According to TPSSh, PbMg2SeTe2 (P3m1) (at 2 GPa) has a theoretical Eg (direct) of 1.625 eV.
According to r2SCAN, CoMn2O6V (R3) has a magnetization M of 0.20 μB/atom.